Calculated properties

## aqueous C6H22N4⁴⁺, singlet, protonated at amine N ×4; ligand, in any protonation state: triethylenetetramine
B3LYP-D4/C-PCM with no outer waters results
highest normal-mode frequency (harmonic): 3484 cm-1

## aqueous species Sn(OH)$_{3}$(H$_{2}$O)$_{3}$⁺, octahedral structure, 2S + 1 = 1
B3LYP-D4/C-PCM with no outer waters results
highest normal-mode frequency (harmonic): 3793 cm-1

## aqueous species In(H$_{2}$PO$_{4}$)$_{2}$(H$_{2}$O)$_{4}$⁺, octahedral, singlet, ligand bound by 2 phosphoryl O, protonated at phosphoryl O ×4; ligand, in any protonation state: phosphate
B3LYP-D4/C-PCM with no outer waters results
highest normal-mode frequency (harmonic): 3780 cm-1

## aqueous [AsO2(HO2)2(OH)]²⁻, trigonal bipyramidal, singlet, ligand bound by 2 O, protonated at O ×2; ligand, in any protonation state: peroxide
B3LYP-D4/C-PCM with no outer waters results
highest normal-mode frequency (harmonic): 3752 cm-1